{"formula": "monoclinic HfO2", "sg": "P21/c", "case": "Nb on Hf's site next to Si on Hf's site, charge -2, spin 1/2, about C1 symmetry, nucleus: O with 1 Si at 1.70 Å and 2 Hf at 2.11 to 2.15 Å, 4.55 Å from the atom with the most spin", "xc": "PBEsol on HSE06 geometries", "remark": "may be spin-contaminated", "isotropic ¹⁷O hyperfine coupling a [MHz]": 26.9, "axial ¹⁷O hyperfine coupling b (A∥ = a + 2b) [MHz]": 6.85, "quadrupole coupling eQVzz/h of ¹⁷O [MHz]": 2.20, "net spin on the atom (in its Voronoi cell) [electrons]": -0.040}
{"formula": "monoclinic ZrO2", "sg": "P21/c", "case": "F on O's site next to Mg on Zr's site, charge 0, spin 1/2, on the O site with 3 Zr at a mean 2.09 Å, about C1 symmetry, nucleus: O with 3 Zr at 2.03 to 2.18 Å, 2.91 Å from the atom with the most spin", "xc": "PBEsol on HSE06 geometries", "remark": "this charge is never the stable one", "isotropic ¹⁷O hyperfine coupling a [MHz]": -2.71, "axial ¹⁷O hyperfine coupling b (A∥ = a + 2b) [MHz]": -7.59, "quadrupole coupling eQVzz/h of ¹⁷O [MHz]": -1.03, "net spin on the atom (in its Voronoi cell) [electrons]": 0.048}
{"formula": "corundum (Al2O3)", "case": "manganese replacing aluminum, charge 0, spin 2, about C1 symmetry, nucleus: O with 3 Al at 1.83 to 1.94 Å and 1 Mn at 1.96 Å, 1.96 Å from the atom with the most spin", "xc": "DD-PBE0 on HSE06 geometries", "isotropic ¹⁷O hyperfine coupling a [MHz]": -8.78, "axial ¹⁷O hyperfine coupling b (A∥ = a + 2b) [MHz]": -1.05, "quadrupole coupling eQVzz/h of ¹⁷O [MHz]": 2.24, "net spin on the atom (in its Voronoi cell) [electrons]": 0.061}